First-principles data

GeSiC (space group I4_1md), (110) slab, 7.1 Å thick layer | mBEEF | electron affinity (EA) 4.96 eV
PbCa2Br6 (space group P-31m), (10-11) slab, 9.0 Å thick layer | PBEsol+D3 | electron affinity (EA) 3.41 eV
SnPb4Se2Te3 (space group Imm2), (010) slab, 12.6 Å thick layer | DFT (PBEsol) | electron affinity (EA) 3.65 eV
Pb3CdSnTe5 (space group Cm), (010) surface, 9.0 Å film | HISS | electron affinity (EA) 3.76 eV
BiInTe (space group Pnma), (010) slab, 6.7 Å thick layer | HISS | electron affinity (EA) 3.87 eV
MnK2I5 (space group I4mm), (100) slab, 8.3 Å thick layer | hybrid DFT (HSE06) | electron affinity (EA) 5.63 eV
PtSnHfSe6 (space group R3), two-dimensional (2D) nanosheet, 1-layer slab | HSE06+D3(BJ) | electron affinity (EA) 4.65 eV
MnLaSbO6 (space group P312), (11-20) slab, 5.1 Å thick layer | HISS | electron affinity (EA) 4.62 eV
VRbCl6 (space group C2/m), (010) slab, 10.3 Å thick layer | hybrid DFT (HSE06) | electron affinity (EA) 6.09 eV
RuTl2Cl2Br4 (space group C2/m), (110) slab, 5.7 Å thick layer | DFT (r2SCAN) | electron affinity (EA) 5.91 eV
CdRb2SbH (space group P2_1/m), (010) slab, 7.1 Å thick layer | HISS+SOC | electron affinity (EA) 1.57 eV
Ga3In2N3As2 (space group Cm), (010) slab, 5.4 Å thick layer | hybrid DFT (HSE06) | electron affinity (EA) 4.15 eV
double perovskite strontium yttrium tantalate, (010) slab, 5.9 Å thick layer | r²SCAN+D3(BJ)-ATM | electron affinity (EA) 1.55 eV
BaVS3 (space group C2221), (110) surface, 5.7 Å film | DFT (r2SCAN) | electron affinity (EA) 3.10 eV
Cd2KCsP2 (space group P-3m1), (11-20) slab, 4.4 Å thick layer | DFT (LDA) | electron affinity (EA) 1.40 eV
IrCuS2 (space group R-3m), (11-20) slab, 10.7 Å thick layer | HSE12s | electron affinity (EA) 4.62 eV
ScNaK2F6, slab model of the (100) surface, thickness ≈ 12 Å, Br substituted for the outermost F | HISS | electron affinity (EA) 2.79 eV
In4P3As, slab model of the (11-20) surface, ~10 Å thick ({110} of the parent cubic lattice), outermost As replaced by Sb | hybrid DFT (HSE06) | electron affinity (EA) 3.90 eV
InSeF (space group C2/m), two-dimensional (2D) nanosheet, 2L | PBEsol+D3(BJ) | electron affinity (EA) 4.52 eV
Pb3SnS4 (space group R-3m), (10-10) surface, 3.6 Å film | hybrid DFT (HSE06) | electron affinity (EA) 3.55 eV
ZnCaSrAs2 (space group Cmc2_1), (110) slab, 8.2 Å thick layer | DFT (PBEsol) | electron affinity (EA) 2.19 eV
V2CuF12 (space group P-1), two-dimensional (2D) nanosheet, 2L | r²SCAN+D3(BJ)-ATM | electron affinity (EA) 7.06 eV
Na2KCsTe2 (space group P-3m1), (10-10) slab, 18.5 Å thick layer | HSE12 | electron affinity (EA) 2.41 eV
Zr3Ti2S10 (space group C2/m), sheet, 1 layer | rVV10 | electron affinity (EA) 5.74 eV
UPO4Cl (space group Cmcm), (001) surface, 3.5 Å film | PBEsol+SOC | electron affinity (EA) 4.82 eV
NaRbS (space group P4/nmm), (100) slab, 9.3 Å thick layer | sX-LDA | electron affinity (EA) 1.71 eV
GaTaOCl4, two-dimensional (2D) nanosheet | hybrid DFT (HSE06) | electron affinity (EA) 4.73 eV
Al3In2P2As3 (space group C2), (100) slab, 18.2 Å thick layer | HISS | electron affinity (EA) 3.23 eV
Li2TeS3 (space group P2_1/c), (001) slab, 3.8 Å thick layer | hybrid DFT (HSE06) | electron affinity (EA) 3.55 eV
CoSb2O3Br2, two-dimensional (2D) nanosheet | BEEF-vdW | electron affinity (EA) 4.76 eV
ZnHgS2 (space group Pmn2_1), (100) slab, 9.8 Å thick layer | hybrid DFT (HSE06) | electron affinity (EA) 4.19 eV
Zn4CdO5 (space group I-4), (100) slab, 14.7 Å thick layer | r²SCAN+D4 | electron affinity (EA) 5.04 eV